Calculated properties

| compound | symmetry | method | remark | top optical phonon [cm⁻¹] |
|---|---|---|---|---|
| trigonal BiInSn | P3m1, trigonal | SevenNet-l3i5 (machine-learned potential) | without LO-TO splitting | 77 |
| monoclinic CaF6Mn | C2/m, monoclinic | DFT-PBEsol | without LO-TO splitting | 635 |
| In4GaTe3Se2 | R3m | DFT-PBEsol | without LO-TO splitting | 129 |
| orthorhombic MgPb2SSe2 | Imm2, orthorhombic | PET-MAD-S 1.6 (machine-learned potential) | without LO-TO splitting | 217 |
| tetragonal CuRhTi | I4mm, tetragonal | DFT-PBEsol | without LO-TO splitting | 256 |
| trigonal BiBr6CsSr | P312, trigonal | DFT-r2SCAN | without LO-TO splitting | 159 |
| orthorhombic Br5CsMgRb2 | Immm, orthorhombic | DFT-PBEsol | without LO-TO splitting | 240 |
| tetragonal CaPt2ScTi | I-4m2, tetragonal | DFT-PBEsol | without LO-TO splitting | 293 |
| monoclinic C2OSc8 | C2/m, monoclinic | DFT-PBEsol | without LO-TO splitting | 518 |
| tetragonal CaNiSi3 | I4mm, tetragonal | PET-OMat-S (machine-learned potential) | without LO-TO splitting | 374 |
| monoclinic Cd2Cs2OSe2 | C2/m, monoclinic | DFT-PBEsol | without LO-TO splitting | 550 |
| rhombohedral Cu2NiSn4 | R-3m, rhombohedral | DFT-PBEsol | without LO-TO splitting | 229 |